We ran rev-vdW-DF2 on the reaction ScCl3* → ScCl2* + Cl* on Sc/Si-terminated ScSi(010) (axes c < a < b) and found that its Sc-Cl distance in the transition state (breaking bond) is 3.71 Å, its magnitude of the transition state's imaginary frequency (rigid slab) is 75 cm-1, its net Bader charge on the adsorbate in the transition state is -1.05 e and its zero-point correction to the forward barrier is -0.02 eV.